r2SCAN+rVV10 run on amorphous SiO2 surface with an OH density of 4.1 nm⁻², MoO2Cl2 adsorbed on a full inhibitor layer of (3-aminopropyl)triethoxysilane (bound by APTES + H* → SiC7H18NO2* + C2H6O; 1.4 per nm²), less one molecule per cell,, surface cell area 1.45 nm² (remark: one patch of a glass that a learned potential made; the slab has a lower form) finished: shortest distance from the molecule's O to the surface's H = 1.65 Å, shortest distance from the molecule's Mo to the surface's O = 2.49 Å, shortest distance from the molecule's Mo to an inhibitor's N = 2.29 Å, height of the precursor's Mo above the undisturbed layer's top heavy atom = -2.3 Å, net Bader charge of the adsorbed molecule = -0.18 e